Calculated properties

r²SCAN on r²SCAN+rVV10 geometries gives a surface Rh atom (bonded to 9 Rh, and to Ti and Br of the adsorbate; level with the adsorbate-free surface's top heavy atom; one of 4 alike) beside intact adsorbed TiBr4 on bare Rh(111) slab (coverage = 1.01/nm2) (remark: partly dissociated, with a bond stretched by over 18%) a Bader atomic charge q(Rh) in the electronic ground state of -0.20 e, a Q_Bader of Rh (final state, incl. core-hole charge) of -0.27 e and a spread of the Rh 3d5/2 initial-state shifts across like atoms (highest minus lowest) of 0.15 eV.

r²SCAN gives the rhodium interstitial (Rh_i) in AlN2Ti (No. 141) (atomically ordered alloy) a Bader charge on Rh of -0.77 e, a local magnetic moment on Rh of 0 Bohr magnetons, a defect relaxation volume of 26.1 Å³, a shortest rhodium-nitrogen distance of 1.95 Å, a shortest rhodium-aluminum distance of 2.15 Å and a shortest rhodium-titanium distance of 2.36 Å.